DFT results

Task: estimate the rev-vdW-DF2 result for Pt adsorbed on free-standing single-layer 2H-MoS2 (remark: not checked against measurements).
Answer: E_form (neutral, fcc Pt reference) 2.81 eV

Task: estimate the rev-vdW-DF2 result for substitutional carbon on the sulfur sublattice of an unsupported 2H-WS2 monolayer at 4% tensile biaxial strain (remark: not checked against measurements).
Answer: formation energy when neutral (from graphite and α-S) 3.62 eV

Task: estimate the HSE06 result for an adatom of H on free-standing monolayer WSe2 (2H) under 2% biaxial tension (remark: the same atoms are lower as another defect; not checked against measurements).
Answer: defect formation energy in the neutral charge state, with the chemical potential set by H2 gas 1.97 eV